monoclinic Cu$_{3}$MoAsSe$_{3}$ in Cm, No. 8 by hybrid DFT (HSE06) => computed bandgap energy 1.21 eV
cubic Mg$_{3}$ZnS$_{4}$ (magnesium zinc sulfide) in P-43m, No. 215 by DD-r²SCANH with spin-orbit coupling => computed bandgap energy 5.06 eV